We ran r²SCAN+U on LiMoO2 (R-3m) and found that its hole effective mass in the ab plane is 2.8 m0 and its c-axis hole effective mass is 3.5 m0.
When RbAgCu2Br4 (I222) is calculated with r²SCAN+rVV10, the effective hole mass parallel to b is 0.99 m0, the c-axis hole effective mass is 1.9 m0 and the m_h* along a is 1.9 m0.
We ran r²SCAN on Na5Li3Br8 (R-3m) and found that its hole effective mass in the ab plane is 2.1 m0 and its c-axis hole effective mass is 2.5 m0.
We ran r²SCAN+rVV10 on ordered RbSr0.5Ca0.5As (P-4m2) and found that its hole effective mass in the ab plane is 2.3 m0 and its c-axis hole effective mass is 1.0 m0.
We ran r²SCAN+rVV10 on KAcTe2 (P63/mmc) and found that its hole effective mass in the ab plane is 1.8 m0 and its c-axis hole effective mass is 0.42 m0.
When SrAs2S4 (P1) is calculated with r²SCAN+rVV10, the hole eff. mass (15° from [110]) is 0.90 m0, the hole eff. mass (10° from ab-plane normal) is 3.3 m0 and the hole eff. mass (19° from [1−10]) is 5.0 m0.
When Al(SeO4)F (C2/c) is calculated with r²SCAN, the hole effective mass at 8° from the normal to the bc plane is 2.2 m0, the effective hole mass parallel to b is 2.7 m0 and the effective mass of holes at 8° to the c-axis is 7.1 m0.
We ran r²SCAN+U on Na2CaMoF8 (Pmmm) and found that its m_h* along a is 4.0 m0, its c-axis hole effective mass is 9.9 m0 and its effective hole mass parallel to b is 12 m0.
When Na2AgScF6 (R3) is calculated with r²SCAN, the hole effective mass in the ab plane is 35 m0 and the c-axis hole effective mass is 25 m0.
When RbV(SO4)2 (R-3) is calculated with r²SCAN+U, the hole effective mass in the ab plane is 4.0 m0.
We ran r²SCAN+rVV10 on CaIn2I4 (C2/m) and found that its hole effective mass at 11° from the normal to the bc plane is 1.3 m0, its effective mass of holes at 11° to the c-axis is 1.8 m0 and its effective hole mass parallel to b is 1.9 m0.
We ran r²SCAN on Pb2In(PO4)(P2O7) (P21/c) and found that its effective hole mass along a direction 19° from the a axis is 8.9 m0, its effective hole mass parallel to b is 11 m0 and its hole eff. mass (19° from ab-plane normal) is 26 m0.
We ran r²SCAN+U+rVV10 on RbAgCoBr4 (P21/m) and found that its effective hole mass parallel to b is 0.85 m0 and its c-axis hole effective mass is 35 m0.
When CsCeSnSe3 (P21/m) is calculated with r²SCAN+rVV10, the effective hole mass parallel to b is 23 m0.
When BaFeAtO6 (P312) is calculated with r²SCAN+U, the hole effective mass in the ab plane is 8.5 m0 and the c-axis hole effective mass is 18 m0.
When Na2Ti3Cl8 (C2/m) is calculated with r²SCAN+U, the effective hole mass parallel to b is 5.6 m0 and the effective hole mass along a direction 3° from the a axis is 18 m0.
We ran r²SCAN+U+rVV10 on Cs2CuVCl6 (P-3m1) and found that its hole effective mass in the ab plane is 20 m0 and its c-axis hole effective mass is 19 m0.
When CaFeZrNbO7 (C2/c) is calculated with r²SCAN+U, the c-axis hole effective mass is 2.1 m0 and the m_h* (⊥ bc plane) is 15 m0.
When Na3Ca2WO6 (C2/m) is calculated with r²SCAN+U, the effective hole mass parallel to b is 19 m0 and the hole effective mass at 13° from the normal to the bc plane is 41 m0.
We ran r²SCAN+rVV10 on C4O8N8Cl4 (P21/c) and found that its effective hole mass along a direction 2° from the a axis is 2.2 m0 and its hole eff. mass (2° from ab-plane normal) is 46 m0.
When RbUO3I (P21/m) is calculated with r²SCAN+rVV10, the effective hole mass along a direction 6° from the a axis is 0.99 m0, the effective hole mass parallel to b is 2.3 m0 and the hole eff. mass (6° from ab-plane normal) is 8.3 m0.
When C18H17ClN2O2 (P-1) is calculated with r²SCAN+rVV10, the hole mass m_h at 14° off the b-axis is 9.2 m0 and the hole eff. mass (14° from ab-plane normal) is 49 m0.
We ran r²SCAN on LuNpO4 (P4/mmm) and found that its hole effective mass in the ab plane is 4.2 m0 and its c-axis hole effective mass is 10 m0.
When C12H23NO6 (P1) is calculated with r²SCAN+rVV10, the hole mass m_h at 4° off the b-axis is 3.7 m0, the hole eff. mass (15° from ab-plane normal) is 19 m0 and the hole effective mass at 11° from the normal to the bc plane is 27 m0.
We ran r²SCAN+rVV10 on RbAuPuS3 (Cmcm) and found that its c-axis hole effective mass is 0.69 m0 and its m_h* along a is 3.0 m0.
We ran r²SCAN on SmY3V4O16 (C222) and found that its effective hole mass parallel to b is 3.5 m0, its c-axis hole effective mass is 4.0 m0 and its m_h* along a is 7.2 m0.
We ran r²SCAN on CaCF (C2/m) and found that its effective hole mass along a direction 5° from the a axis is 8.8 m0 and its effective hole mass parallel to b is 10 m0.
We ran r²SCAN+rVV10 on Ba2FeSbS5 (Pnma) and found that its m_h* along a is 5.7 m0, its effective hole mass parallel to b is 9.7 m0 and its c-axis hole effective mass is 35 m0.
When ordered Na0.5Li0.5PO3 (C2/c) is calculated with r²SCAN, the effective hole mass along a direction 2° from the a axis is 4.4 m0, the hole eff. mass (2° from ab-plane normal) is 9.1 m0 and the effective hole mass parallel to b is 10 m0.
We ran r²SCAN+rVV10 on K2SnSe3 (P-1) and found that its effective hole mass along a direction 15° from the a axis is 0.79 m0, its effective mass of holes at 3° to the c-axis is 5.5 m0 and its effective hole mass at 3 degrees from the direction perpendicular to the a–c plane is 9.8 m0.
We ran r²SCAN on Ga3AlO6 (P-1) and found that its hole mass m_h at 40° off the b-axis is 2.7 m0, its effective hole mass at 37 degrees from the direction perpendicular to the a–c plane is 3.8 m0 and its effective hole mass along a direction 3° from the a axis is 7.7 m0.
When Na2CeMgSe4 (P2/m) is calculated with r²SCAN+rVV10, the hole effective mass at 3° from the normal to the bc plane is 1.1 m0, the effective mass of holes at 3° to the c-axis is 2.3 m0 and the effective hole mass parallel to b is 4.7 m0.